Simulation summary

## In$_{3}$AuPt$_{2}$Y$_{3}$ (P$\bar{6}$2m, #189)
HSE06 results
electronic density of states near the Fermi level (within about 0.2 eV): 0.373 states/eV per atom

## Hf3Ti2In3 (Immm), +2.4% shear strain between [001] and [100]
HSE06 results
electronic density of states near the Fermi level (within about 0.2 eV): 0.529 states/eV per atom
E$_{strained}$ − E$_{unstrained}$: 2.754 meV/atom
shear stress: 1.805 GPa

## MnMoTa$_{2}$ (Fm$\bar{3}$m, #225)
LDA results
electronic density of states near the Fermi level (within about 0.2 eV): 0.685 states/eV per atom
Fermi-surface average of v$_{F}$: 4.618 10⁵ m/s

## AlIn$_{2}$AsSb$_{2}$ (F222, #22)
OFR2 results
electronic density of states near the Fermi level (within about 0.2 eV): 0.392 states/eV per atom

## cubic perovskite BiBaO$_{3}$, at a pressure of 6 GPa
OFR2 results
electronic density of states near the Fermi level (within about 0.2 eV): 0.152 states/eV per atom

## IrTiSr$_{2}$O$_{6}$ (C2/m, #12)
r²SCAN results
electronic density of states near the Fermi level (within about 0.2 eV): 0.443 states/eV per atom

## Sc2MnFeIr2Al2 (P-4m2)
PBEsol results
electronic density of states near the Fermi level (within about 0.2 eV): 0.638 states/eV per atom
spin polarisation of the electronic states near the Fermi level: -50.76 %
largest atomic spin magnetic moment: 2.935 μ_B
magnetocrystalline anisotropy K per atom (K > 0 for an easy axis): 0.086 meV/atom
magnetocrystalline anisotropy energy density (positive for an easy axis): 0.959 MJ/m³
orbital moment of the most magnetic element: 0.085 μ_B

## TiWS$_{2}$Se$_{2}$ (P$\bar{6}$m2, #187)
LDA (VWN) results
remark: doubtful: the average over energy may be far from the value at the Fermi level itself, and can even change the other way
electronic density of states near the Fermi level (within about 0.2 eV): 0.396 states/eV per atom

## Nb$_{2}$MgC (R3m, #160)
r2SCAN+rVV10 results
electronic density of states near the Fermi level (within about 0.2 eV): 0.461 states/eV per atom
Fermi-surface average of v$_{F}$: 2.734 10⁵ m/s

## CoLa (P6$_{3}$/mmc, #194)
PBEsol+SOC results
electronic density of states near the Fermi level (within about 0.2 eV): 0.707 states/eV per atom
largest atomic spin magnetic moment: 0.689 μ_B
maximum absolute local orbital moment: 0.027 μ_B

## Co$_{6}$MoTi (P$\bar{6}$m2, #187), at a pressure of 16 GPa
r²SCAN results
electronic density of states near the Fermi level (within about 0.2 eV): 0.738 states/eV per atom

## RuPtGe2Si2 (R-3m)
r²SCAN results
electronic density of states near the Fermi level (within about 0.2 eV): 0.405 states/eV per atom

## IrPbF$_{6}$ (R$\bar{3}$, #148)
LDA results
electronic density of states near the Fermi level (within about 0.2 eV): 0.885 states/eV per atom
spin polarisation of the electronic states near the Fermi level: -83.45 %
largest atomic spin magnetic moment: 0.624 μ_B

## Ag$_{2}$B (P6$_{3}$/mmc, #194)
HSE06 results
electronic density of states near the Fermi level (within about 0.2 eV): 0.266 states/eV per atom

## Sc$_{2}$C (P$\bar{3}$m1, #164), (0001)-plane biaxial strain: -1.5%
PBEsol results
electronic density of states near the Fermi level (within about 0.2 eV): 0.852 states/eV per atom
Fermi-surface average of v$_{F}$: 2.176 10⁵ m/s
E$_{strained}$ − E$_{unstrained}$: 6.764 meV/atom
mean in-plane stress (negative in compression): -3.943 GPa

## BiInSe$_{2}$ (P4/mmm, #123)
PBEsol results
remark: doubtful
electronic density of states near the Fermi level (within about 0.2 eV): 0.432 states/eV per atom
Fermi-surface average of v$_{F}$: 4.955 10⁵ m/s

## rutile-type IrO$_{2}$
r²SCAN results
electronic density of states near the Fermi level (within about 0.2 eV): 0.485 states/eV per atom

## Ni$_{3}$Pt$_{2}$CoFe$_{2}$ (Pmmm, #47), -2.25% uniaxial deformation along [100]
LDA results
electronic density of states near the Fermi level (within about 0.2 eV): 0.798 states/eV per atom
spin polarisation of the electronic states near the Fermi level: -40.84 %
largest atomic spin magnetic moment: 2.836 μ_B

## Ga$_{3}$Co$_{4}$Cr (P4/mmm, #123)
PBEsol results
electronic density of states near the Fermi level (within about 0.2 eV): 0.660 states/eV per atom
spin polarisation of the electronic states near the Fermi level: 62.04 %
polycrystalline shear modulus in the Voigt-Reuss-Hill approximation: 75.70 GPa
isotropic Young's modulus in the Voigt–Reuss–Hill (VRH) scheme: 202.6 GPa
elastic stiffness coefficient c$_{11}$: 269.2 GPa
elastic stiffness coefficient c$_{12}$: 164.9 GPa

## Mn$_{4}$WTi$_{5}$ (P4/mmm, #123), at a pressure of 16 GPa
r²SCAN results
electronic density of states near the Fermi level (within about 0.2 eV): 0.984 states/eV per atom

## AlTi$_{4}$GeC$_{2}$ (P$\bar{6}$m2, #187)
PBEsol results
electronic density of states near the Fermi level (within about 0.2 eV): 0.383 states/eV per atom

## AlRu$_{3}$W$_{4}$ (Pmmm, #47)
r²SCAN results
electronic density of states near the Fermi level (within about 0.2 eV): 1.073 states/eV per atom

## Mn4CuAgGa2 (Pm), on the lattice of V4CuAgGa2
PBEsol results
remark: doubtful
electronic density of states near the Fermi level (within about 0.2 eV): 0.838 states/eV per atom
spin polarisation of the electronic states near the Fermi level: 8.76 %
largest atomic spin magnetic moment: 2.394 μ_B

## CrB$_{3}$ (R$\bar{3}$m, #166), lattice fixed to that of VB$_{3}$
LDA results
electronic density of states near the Fermi level (within about 0.2 eV): 0.396 states/eV per atom

## Co7Al (Fm-3m), -0.8% biaxial strain in the (001) plane
PBEsol results
electronic density of states near the Fermi level (within about 0.2 eV): 1.335 states/eV per atom
spin polarisation of the electronic states near the Fermi level: -62.04 %
largest atomic spin magnetic moment: 1.482 μ_B
E$_{strained}$ − E$_{unstrained}$: 1.148 meV/atom
mean in-plane stress (negative in compression): -1.968 GPa

## CrCs$_{2}$ClBr$_{5}$ (I4mm, #107)
r²SCAN results
electronic density of states near the Fermi level (within about 0.2 eV): 0.946 states/eV per atom
spin polarisation of the electronic states near the Fermi level: 57.02 %
largest atomic spin magnetic moment: 2.836 μ_B

## Hf5MnCo4 (P4/mmm)
HSE06 results
electronic density of states near the Fermi level (within about 0.2 eV): 0.337 states/eV per atom
spin polarisation of the electronic states near the Fermi level: 52.17 %
largest atomic spin magnetic moment: 1.665 μ_B

## Ga$_{2}$La$_{4}$O (I4/mmm, #139)
r²SCAN results
electronic density of states near the Fermi level (within about 0.2 eV): 0.615 states/eV per atom

## Cr$_{2}$Y$_{2}$B$_{3}$ (C2/m, #12), lattice fixed to that of Y$_{2}$Cr$_{2}$C$_{3}$
HSEsol results
electronic density of states near the Fermi level (within about 0.2 eV): 0.522 states/eV per atom

## Cr$_{3}$MoNbC$_{2}$ (Cm, #8)
vdW-DF-cx results
remark: doubtful: the average over energy may be far from the value at the Fermi level itself, and can even change the other way
electronic density of states near the Fermi level (within about 0.2 eV): 0.638 states/eV per atom

## Cd$_{3}$IrTa$_{4}$ (Pmmm, #47)
r2SCAN+rVV10 results
electronic density of states near the Fermi level (within about 0.2 eV): 0.472 states/eV per atom

## PdNiSi$_{2}$ (Pmc2$_{1}$, #26)
PBEsol results
remark: doubtful: the average over energy may be far from the value at the Fermi level itself, and can even change the other way
electronic density of states near the Fermi level (within about 0.2 eV): 0.243 states/eV per atom